Simulation summary

Crystal & Symmetry & Functional & Surface energy [J/m²] \\
\hline
cubic Na$_3$Ca$_{12}$Bi$_4$Se$_3$Br$_9$(100) surface & Pm$\bar{3}$n, #223 & r2SCAN & 0.3 \\